Q: What does r²SCAN give for Hf₂Fe₂Si₂C [C2/m, no. 12]?
A: The free-carrier plasma frequency is 2.61 eV, the root-mean-square Fermi velocity is 3.24 ×10⁵ m/s, the bulk resistivity × electron mean free path is 25.2 ×10⁻¹⁶ Ω m², the minimum plasma energy ħω_p is 2.23 eV, the largest principal plasma frequency is 3.22 eV and the ρ0λ along the best axis is 18.3 ×10⁻¹⁶ Ω m².

Q: What does HSE give for HfPSe [P4/nmm, no. 129]?
A: The theoretical band gap is 0.00 eV.

Q: What does r2SCAN+U give for Ac₂FeInO₆ [C2/m, no. 12]?
A: The maximum sphere-projected spin moment is 4.00 Bohr magnetons.

Q: What does r²SCAN give for LaMnAl₁₁ [C2/m, no. 12]?
A: The average net Bader charge per La atom is 1.29 e, the average net Bader charge per Mn atom is -1.09 e and the average net Bader charge per Al atom is -0.02 e.

Task: estimate the r²SCAN result for MnPd₈Te₂ [C2/m, no. 12].
Answer: elastic constant C44 53.9 GPa, elastic constant C55 23.5 GPa, elastic constant C66 38.4 GPa, elastic constant C15 -2.0 GPa, elastic constant C25 3.1 GPa and elastic constant C35 16.7 GPa

Task: estimate the r²SCAN result for Rh₂SnP [P2₁/c, no. 14].
Answer: reflectance at 450 nm 49 %, reflectance at 550 nm 53 %, reflectance at 633 nm 53 % and reflectance at 650 nm 53 %

Q: What does r2SCAN+rVV10 give for Tl2BiScTe4 [P2/m]?
A: The theoretical minimum direct band gap is 0.86 eV and the theoretical band gap with SOC is 0.00 eV.

Task: estimate the r²SCAN result for ScFe6Si6 [P6/mmm].
Answer: maximum sphere-projected spin moment 2.24 Bohr magnetons and ΔE (lowest non-altermagnetic order minus lowest altermagnetic order) -276 meV per magnetic atom

Task: estimate the r2SCAN+rVV10 result for CaTi₈Se₁₆ [P-3m1, no. 164].
Answer: theoretical band gap 0.00 eV

Q: What does r²SCAN give for PtAuZn2 [Pmmm]?
A: The interband contribution to ε2 at 3 eV is 9.6 and the interband contribution to ε2 at 5 eV is 7.2.

Task: estimate the r2SCAN+rVV10 result for LiSc3I8 [R-3m].
Answer: elastic constant C11 45.6 GPa, elastic constant C12 12.0 GPa, elastic constant C13 7.1 GPa, elastic constant C33 25.4 GPa, elastic constant C44 5.7 GPa and elastic constant C14 0.9 GPa

Q: What does r2SCAN+U give for CoGeRuO₆ [P-31c, no. 163]?
A: The volume per atom is 10.2 Å³ per atom.

Q: What does r²SCAN give for ScIrO₄ [P2₁/c, no. 14]?
A: The elastic constant C46 is 11.9 GPa.

Task: estimate the r²SCAN result for Sr₅Ca₂Sn₃N₂ [Cmmm, no. 65].
Answer: volume per atom 27.6 Å³ per atom

Task: estimate the r²SCAN result for Hf₂FeCo [Fm-3m, no. 225].
Answer: avg. Bader vol. (Hf) 14.0 Å3, avg. Bader vol. (Fe) 17.5 Å3 and avg. Bader vol. (Co) 17.2 Å3

Task: estimate the r2SCAN+U result for BaMgWF₇ [P2₁/c, no. 14].
Answer: distance to the convex hull 42 meV/atom and ρ 5.74 g/cm3